RuWV$_4$ (P4/mmm, no. 123) by r2SCAN => ΔH$_f$ -0.25 eV per atom